DFT results

free-standing slab model of the (010) surface of polar orthorhombic Pmn2_1 HfO2 containing 6 cation layers, indexed on a 3.4 × 5.1 × 3.8 Å cell, with 2 H2O taken up on each face per 26 Å² cell
functional: r²SCAN+rVV10
remark: this method missed its lab check
γ_surf (mean of both faces, relative to the crystal and free H2O at 0 K): 0.1 J m⁻²
ΔE_ads per H2O vs. the bare slab (exothermic if negative): -1.012 eV

Co [Fm-3m], (111) surface, unreconstructed
functional: PBEsol
remark: not checked against measurements
γ_surf: 2.5 J m⁻²
experiment: Co (Fm-3m): mean surface energy = 1.95 J/m² (solid-vapour, near melting point)

slab model of the tetragonal Hf0.5Zr0.5O2 (100) surface (P42/nmc, free-standing, 5 cation layers), indexed on a 3.6 × 3.6 × 5.2 Å cell, Hf and Zr in alternate planes, bare
functional: r²SCAN on r²SCAN+rVV10 geometries
remark: not checked against measurements; it may have no barrier to the lower form; only metastable
γ_surf (mean of both faces): 1.7 J m⁻²
relative energy ΔE referenced to monoclinic P21/c bulk: 880.9 meV per cation
absolute electrostatic potential energy difference between the vacuum regions on either side of the slab: 0.00 eV

slab model of the tetragonal ZrO2 (112) surface (P42/nmc, free-standing, 12 cation layers), indexed on a 3.6 × 3.6 × 5.2 Å cell, bare
functional: LDA on r²SCAN+rVV10 geometries
remark: not checked against measurements; it may have no barrier to the lower form; only metastable
γ_surf (mean of both faces): 1.8 J m⁻²
relative energy ΔE referenced to monoclinic P21/c bulk: 407.0 meV per cation
absolute electrostatic potential energy difference between the vacuum regions on either side of the slab: 0.00 eV